Task: estimate the DFT (PBEsol) result for BaCa2LaIr (space group P4/mmm).
Answer: calculated band gap 0.00 eV